Calculated properties

With r2SCAN-D4//ωB97X-D3(BJ), we obtain for the reaction C3H6(g) + e⁻ → C2H3⁻(g) + CH3(g) (parent molecule: propene) (remark: not checked against measurements) a thermochemical threshold at 0 K of 3.49 eV.